Compound; Case; Functional; Nearest-neighbour H–Mg distance, charge state +1 [Å]; H displacement from the ideal lattice site, charge state +1 [Å]; Nearest-neighbour H–Mg distance, charge state -1 [Å]; H displacement from the ideal lattice site, charge state -1 [Å]
B1 magnesia; H-for-O substitution; DD-RSH-CAM; 2.21; 0.00; 1.74; 1.47